We ran r²SCAN+rVV10 on C<sub>4</sub>H<sub>6</sub>CuO<sub>6</sub> (P2<sub>1</sub>/c) and found that its V<sub>zz</sub> at the Cu nucleus is -14.7 ×10²¹ V/m², its η<sub>Q</sub>(Cu) is 0.35, its Cu quadrupolar coupling constant C<sub>Q</sub> (absolute value) is 78.3 MHz and its highest-frequency Cu NQR line is 40.0 MHz.